| Formula | Symmetry | Case | Theory | Remark | Result |
|---|---|---|---|---|---|
| KAgO2 | Pmmm | -1% biaxial strain in the (001) plane | DFT-PBEsol | - | volume per atom 15 A^3/atom |
| AuAg4 | Immm | - | DFT (r2SCAN) | - | formation enthalpy 0.0 eV per atom |
| hexagonal TiNiAl intermetallic | No. 194 | - | hybrid DFT (HSE06) | - | volume per atom 14 A^3/atom |
| orthorhombic Hg2Pt2Ga intermetallic | No. 71 | - | DFT (r2SCAN) | - | formation enthalpy -0.2 eV per atom |
| cubic Li3AuTe2 (lithium gold telluride) | No. 214 | - | DFT (r2SCAN) | - | crystal density 5.615 g/cm^3; mean nearest-neighbour (NN) spacing 2.725 Å; cell length a 10.38 Å; mean Li-site bond distance (CN = 10) 3.068 Å |
| rhombohedral carbon oxysulfide | No. 160 | at 1.5 GPa | r2SCAN+rVV10 | - | direction-averaged hole mass mh (harmonic mean) 2.881 m0 |
| TaPt3 | Pmmn | - | PBEsol+SOC | - | electronic density of states near the Fermi level (within about 0.4 eV) 0.535 states/eV per atom |
| tetragonal ScTa2Ga4 intermetallic | No. 139 | - | DFT-PBEsol | - | volume per atom 17 A^3/atom |
| tetragonal Pb4SbAsBr2 | No. 119 | - | DFT-PBEsol | - | volume per atom 31 A^3/atom |
| monoclinic Sr2CaIn2As4 (strontium calcium indium arsenide) | No. 12 | - | PET-MAD-S 1.6 (machine-learned potential) | - | Hill-averaged shear modulus GH 22.48 GPa; polycrystalline Young's modulus (Hill) 57.24 GPa; isotropic Poisson ratio (VRH) 0.273; longitudinal acoustic velocity (polycrystalline average) 3.779 km s⁻¹; transverse elastic wave velocity in the polycrystal 2.111 km s⁻¹; θD from the mean sound velocity 232.5 K |
| tetragonal TaNbRe4Mo2 intermetallic | No. 115 | - | DFT-PBEsol | - | theoretical energy gap 0.0 eV |
| InSnSb | I4mm | - | DFT (r2SCAN) | without LO-TO splitting | maximum zone-center phonon frequency (no LO-TO splitting) 92 cm-1 |
| monoclinic Al5PAs3Sb | No. 5 | C2 order with 50% unlike pairs | AK13 | - | electron band mass 0.49 m0 |
| trigonal zirconium(IV) molybdate | No. 164 | +2% uniaxial strain along [1-100], other dimensions held | DD-RSH-CAM | - | theoretical energy gap 6.2 eV |
| rhombohedral Mg2GaBiO6 (magnesium gallium bismuth oxide) | No. 146 | - | DFT-PBEsol | - | cell length a 5.228 Å; c lattice constant 13.96 Å; crystal density 6.383 g/cm^3; mean nearest-neighbour (NN) spacing 2.006 Å |
| hexagonal Rb4KNaBi2 intermetallic | No. 187 | - | HLE17 | - | theoretical smallest direct gap 0.489 eV |
| Sb2SeS2 | - | sheet, +3% biaxial strain in its plane | DFT-PBEsol | - | ionization potential (IP) 5.3 eV |
| LiSb3O4Cl2 | Amm2 | - | r2SCAN+D4 | - | formation enthalpy -1.5 eV per atom |
| tetragonal CuTlTe2 (copper thallium telluride) | No. 115 | - | MACE-MPA-0 (machine-learned potential) | - | bulk modulus B 37 GPa |
| hexagonal Sc5Ge3 (scandium germanide) | No. 193 | +1.5% biaxial strain in the (0001) plane | hybrid DFT (HSE06) | - | elastic strain energy 6.893 meV per atom; mean in-plane stress σ∥ (positive = tensile) 3.576 GPa |
| orthorhombic Ag4Cl2IBr | No. 40 | - | PET-MAD-S 1.6 (machine-learned potential) | - | formation enthalpy -0.5 eV per atom |
| LaOs2Ga2C | P4/mmm | - | OFR2 | - | volume per atom 16 A^3/atom |
| β-NaFeO2-type magnesium silicon nitride | - | -0.8% uniaxial strain along [001] | HSE06+BSE | - | refractive index n at 589 nm with electron-hole interaction 2.149 |
| rhombohedral C5N4 | No. 161 | +2% biaxial strain in the (11-20) plane | r2SCAN+D3(BJ) | - | volume per atom 14 A^3/atom |